Calculated properties

Calculations on ordered Sn0.25Ge0.25Si0.5O2 in P3, no. 143 (ε_biax = +2.4% in the (0001) plane) with MACE-MPA-0 (machine-learned potential) yield a ΔE vs. the undeformed cell of 3.863 meV/atom and a half-trace of the in-plane stress tensor (compression negative) of 1.403 GPa.
Calculations on antifluorite Li2S in Fm-3m (+3.6% biaxial strain in the (110) plane) with revPBE+D3(BJ) yield a ΔE vs. the undeformed cell of 11.90 meV/atom and a half-trace of the in-plane stress tensor (compression negative) of 3.604 GPa.
With GGA-PBE, we obtain for ZrTi3O8 in C222 (+1.6% biaxial strain in the (010) plane) a ΔE vs. the undeformed cell of 4.957 meV/atom and a half-trace of the in-plane stress tensor (compression negative) of 4.014 GPa.
Calculations on rutile-type IrO2 (-2% strain applied along the [110] axis) with PET-OMat-S (machine-learned potential) yield a ΔE vs. the undeformed cell of 5.660 meV/atom and a longitudinal stress in uniaxial tension (+) or compression (−) of -8.486 GPa.